We ran HSE on an O vacancy near the interface of Hf0.5Zr0.5O2/SiO2 on Si(001) (0.1 Å into the amorphous Hf0.5Zr0.5O2 from interface 3, the second interface of SiO2 with Hf0.5Zr0.5O2, at a site bonded to 1 Si + 1 Zr) (remark: one site in one model; one charge is only metastable; this method missed its lab check) and found that its E_t − E_v (+1/0), Si is -1.00 eV, its thermodynamic transition level (+1/0), energy below the conduction band minimum of Si is 2.12 eV, its E(+1/0) − E_V, with E_V of amorphous Hf0.5Zr0.5O2 is 2.29 eV, its trap depth below the conduction band of amorphous Hf0.5Zr0.5O2, +1/0 transition is 3.02 eV, its E(+1/0) − E_V, with E_V of amorphous SiO2 is 2.86 eV and its trap depth below the conduction band of amorphous SiO2, +1/0 transition is 4.61 eV.
When a silicon vacancy close to the Si(001)/Si3N4 interface (3.8 Å into the Si from interface 2, at a site bonded to 4 Si) is calculated with TASK (remark: one site in one model; one charge is only metastable; a nearby site is lower; a lower state of another sort isn't counted; includes a wider rearrangement of the stack; not converged with the cell's size; the same calculation in HSE06 missed its lab check), the E_t − E_v (+2/+1), Si is -0.52 eV.
We ran TASK on an O vacancy near the interface of HfO2/SiO2 on Si(110) (0.6 Å into the amorphous SiO2 from interface 2, the first interface of SiO2 with HfO2, at a site bonded to 2 Hf + 1 Si) (remark: one site in one model; not converged with the cell's size; the same calculation in HSE06 missed its lab check) and found that its E_t − E_v (+2/0), Si is 0.67 eV.
We ran r²SCAN on a Si vacancy near the interface of SiO2 on Si(001) (model 3) (2.0 Å into the Si from interface 2, at a site bonded to 4 Si) (remark: one site in one model; one charge is only metastable; a nearby site is lower; a lower state of another sort isn't counted; the defect moves or rebonds away from this site; includes a wider rearrangement of the stack; not converged with the cell's size; the same calculation in HSE06 missed its lab check) and found that its E_t − E_v (+2/0), Si is -0.86 eV.
When oxygen vacancy near the Si2N2O/Si(001) interface (1.8 Å into the amorphous Si2N2O from interface 2, at a site bonded to 2 Si) is calculated with r²SCAN (remark: one site in one model; one charge is only metastable; a lower state of another sort isn't counted; the same calculation in HSE06 missed its lab check), the E_t − E_v (+2/+1), Si is -0.36 eV.
When interstitial H near the interfaces of the ZrO2/SiO2 stack on Si(001) (1.0 Å into the Si from interface 1, the upper (001) face of Si against SiO2, bonded to 2 Si at charge +1, bonded to 1 Zr at charge -1) is calculated with HSE (remark: one site in one model; its depth differs with its charge; this method missed its lab check), the E_t − E_v (+1/-1), Si is 0.13 eV, the thermodynamic transition level (+1/-1), energy below the conduction band minimum of Si is 1.00 eV, the E(+1/-1) − E_V, with E_V of amorphous SiO2 is 4.10 eV, the trap depth below the conduction band of amorphous SiO2, +1/-1 transition is 3.38 eV, the E(+1/-1) − E_V, with E_V of amorphous ZrO2 is 3.22 eV and the trap depth below the conduction band of amorphous ZrO2, +1/-1 transition is 1.84 eV.
When a Si dangling bond (backed by two Si and one O) with P in place of the Si near the interface of Al2O3 on Si(001) (0.6 Å into the Si from interface 1, the upper (001) face of Si against Al2O3) is calculated with HISS (remark: one site in one model; the defect moves or rebonds away from this site; the same calculation in HSE06 missed its lab check), the E_t − E_v (-1/-2), Si is 0.99 eV.
When a Ge vacancy near the interface of coherently strained Si0.75Ge0.25 on a Si(001) substrate (0.7 Å into the Si0.75Ge0.25 from interface 1, at a site bonded to 4 Si) is calculated with HSE (remark: one site in one model; one charge is only metastable; a nearby site is lower; a lower state of another sort isn't counted; this method missed its lab check), the E_t − E_v (+1/0), Si is 0.09 eV and the thermodynamic transition level (+1/0), energy below the conduction band minimum of Si is 1.04 eV.
We ran TASK on an O vacancy near the interface of HfO2 on Si(001) (2.7 Å into the amorphous HfO2 from interface 1, the upper (001) face of Si against HfO2, at a site bonded to 3 Hf) (remark: one site in one model; one charge is only metastable; a nearby site is lower; a lower state of another sort isn't counted; not converged with the cell's size; a lower structure may be missing; the same calculation in HSE06 missed its lab check) and found that its E_t − E_v (+2/+1), Si is 1.59 eV and its E_t − E_v (+2/0), Si is 1.44 eV.
When a Si dangling bond (backed by three Si, a model of the Pb1 centre) with added O near the interface of Si(001)/Si4O5N2 system (1.1 Å into the Si from interface 2) is calculated with HISS (remark: one site in one model; a metastable level in HSE06; a lower structure may be missing; the passivant also bonds to other atoms; a nearby site is lower; a lower state of another sort isn't counted; includes a wider rearrangement of the stack; the same calculation in HSE06 missed its lab check), the E_t − E_v (+1/0), Si is 0.34 eV and the E_t − E_v (0/-1), Si is 0.11 eV.